[DFT (r2SCAN)] yttrium hafnium silicide (YHfSi) (P4/nmm, tetragonal): density of states at the Fermi level with spin-orbit coupling = 0.61 per eV per atom, binding energy per atom relative to free atoms (SOC included) = 5.59 eV atom⁻¹
[DFT (r2SCAN)] Ir-Pt compound Ir₅Pt₄ (I4/mmm, tetragonal): density of states at the Fermi level with spin-orbit coupling = 1.26 per eV per atom, binding energy per atom relative to free atoms (SOC included) = 5.75 eV atom⁻¹
[r2SCAN+rVV10] Ba₄TeI₄ (C2/m, monoclinic): density of states at the Fermi level with spin-orbit coupling = 0.45 per eV per atom
[r2SCAN+rVV10] gold bismuth antimonide (AuBiSb) (P2₁3, cubic): density of states at the Fermi level with spin-orbit coupling = 0.50 per eV per atom